{"formula": "VPd2Au", "sg": "P4/mmm", "xc": "r²SCAN", "electronic density of states near the Fermi level (within about 0.2 eV) [states/eV per atom]": 0.916, "mean magnitude of the group velocity on the Fermi surface [10⁵ m/s]": 3.834}
{"formula": "delta-Al3Ni2", "case": "+0.75% [0001]/[11-20] shear strain", "xc": "AM05", "electronic density of states near the Fermi level (within about 0.2 eV) [states/eV per atom]": 0.265}
{"formula": "Nb2Ru3Co", "sg": "R-3m", "case": "lattice parameters set to Nb2Fe3Co values", "xc": "WC", "electronic density of states near the Fermi level (within about 0.2 eV) [states/eV per atom]": 0.987}
{"formula": "Ru5Pt", "sg": "P-6m2", "xc": "r2SCAN+rVV10", "electronic density of states near the Fermi level (within about 0.2 eV) [states/eV per atom]": 0.881}
{"formula": "SrMg2Sn2", "sg": "I4/mmm", "case": "+2.4% uniaxial strain along [110], other dimensions held", "xc": "r2SCAN-L", "electronic density of states near the Fermi level (within about 0.2 eV) [states/eV per atom]": 0.292, "strain energy per atom [meV per atom]": 2.231, "uniaxial stress σ (positive in tension) [GPa]": 1.430}
{"formula": "NiAl4Si", "sg": "P4/mmm", "case": "lattice parameters set to PtAl4Si values", "xc": "r²SCAN", "electronic density of states near the Fermi level (within about 0.2 eV) [states/eV per atom]": 0.276}
{"formula": "Nb4InGeN2", "sg": "P-6m2", "xc": "r²SCAN", "electronic density of states near the Fermi level (within about 0.2 eV) [states/eV per atom]": 0.453}
{"formula": "V2AlC MAX phase", "case": "(10-10)-plane biaxial strain: -1%", "xc": "GGA-PBEsol", "electronic density of states near the Fermi level (within about 0.2 eV) [states/eV per atom]": 0.540, "strain energy per atom [meV per atom]": 3.050, "⟨σ∥⟩ (tension positive) [GPa]": -4.194}
{"formula": "NaZr2BiTe2", "sg": "R-3m", "case": "pressurized to 4.5 GPa", "xc": "GGA-PBEsol", "electronic density of states near the Fermi level (within about 0.2 eV) [states/eV per atom]": 0.449}
{"formula": "Sn2Si", "sg": "Imma", "xc": "GGA-PBEsol", "electronic density of states near the Fermi level (within about 0.2 eV) [states/eV per atom]": 0.108}
{"formula": "MnPd5", "sg": "P-62m", "xc": "r2SCAN+rVV10", "remark": "not the ground state", "electronic density of states near the Fermi level (within about 0.2 eV) [states/eV per atom]": 0.925, "spin polarization around the Fermi energy [%]": -26.88, "maximum local spin moment [μ_B]": 4.288}
{"formula": "TaV2 Laves phase", "sg": "Fd-3m", "xc": "LDA", "electronic density of states near the Fermi level (within about 0.2 eV) [states/eV per atom]": 1.535}
{"formula": "YRhNi", "sg": "Imma", "xc": "MS0", "electronic density of states near the Fermi level (within about 0.2 eV) [states/eV per atom]": 0.872}
{"formula": "LaTiNi2", "sg": "Amm2", "case": "lattice parameters set to LaScNi2 values", "xc": "optB86b-vdW", "remark": "doubtful: the average over energy may be far from the value at the Fermi level itself, and can even change the other way", "electronic density of states near the Fermi level (within about 0.2 eV) [states/eV per atom]": 1.136}
{"formula": "Hf3Sb2", "sg": "R-3m", "xc": "LDA", "electronic density of states near the Fermi level (within about 0.2 eV) [states/eV per atom]": 0.695}
{"formula": "TiTaNb2", "sg": "F-43m", "case": "lattice parameters set to TiTaW2 values", "xc": "GGA-PBEsol", "electronic density of states near the Fermi level (within about 0.2 eV) [states/eV per atom]": 1.637, "mean magnitude of the group velocity on the Fermi surface [10⁵ m/s]": 4.470}
{"formula": "Ir2AuZn3", "sg": "P4/mmm", "xc": "optB88-vdW", "electronic density of states near the Fermi level (within about 0.2 eV) [states/eV per atom]": 0.269}
{"formula": "Cu3Au-type Pt3Ni", "xc": "GGA-PBEsol", "remark": "doubtful", "electronic density of states near the Fermi level (within about 0.2 eV) [states/eV per atom]": 1.586, "mean magnitude of the group velocity on the Fermi surface [10⁵ m/s]": 2.945, "spin polarization around the Fermi energy [%]": -43.72}
{"formula": "Co2RuSn", "sg": "Fm-3m", "xc": "WC", "electronic density of states near the Fermi level (within about 0.2 eV) [states/eV per atom]": 1.340, "mean magnitude of the group velocity on the Fermi surface [10⁵ m/s]": 2.307, "spin polarization around the Fermi energy [%]": -62.10, "maximum local spin moment [μ_B]": 1.450}
{"formula": "MoGeO2", "sg": "C2/m", "case": "(010)-plane biaxial strain: -3%", "xc": "LDA+SOC", "electronic density of states near the Fermi level (within about 0.2 eV) [states/eV per atom]": 0.345, "mean magnitude of the group velocity on the Fermi surface [10⁵ m/s]": 6.066}
{"formula": "Y2WMo", "sg": "P4mm", "xc": "r²SCAN", "electronic density of states near the Fermi level (within about 0.2 eV) [states/eV per atom]": 0.944, "mean magnitude of the group velocity on the Fermi surface [10⁵ m/s]": 3.307, "orientationally averaged unscreened plasma frequency [eV]": 4.043, "basal-plane Drude plasma energy ħω_p [eV]": 4.401, "free-carrier plasma energy in the c direction [eV]": 3.211, "orientationally averaged ρλ figure of merit [10⁻¹⁶ Ω m²]": 12.79}
{"formula": "Ta2WTi", "sg": "Fm-3m", "case": "lattice parameters set to Ta2WRu values", "xc": "LDA", "electronic density of states near the Fermi level (within about 0.2 eV) [states/eV per atom]": 1.292}
{"formula": "MgLa2Y", "sg": "P4mm", "case": "(001) plane strained biaxially by +1.6%, remaining dimensions unchanged", "xc": "HSE", "electronic density of states near the Fermi level (within about 0.2 eV) [states/eV per atom]": 1.037, "mean magnitude of the group velocity on the Fermi surface [10⁵ m/s]": 2.969, "strain energy per atom [meV per atom]": 3.658, "⟨σ∥⟩ (tension positive) [GPa]": 1.076}
{"formula": "A15 Mo3Ir", "case": "-2% strain applied along the [111] axis", "xc": "GGA-PBEsol", "electronic density of states near the Fermi level (within about 0.2 eV) [states/eV per atom]": 1.107, "strain energy per atom [meV per atom]": 5.181, "uniaxial stress σ (positive in tension) [GPa]": -5.446}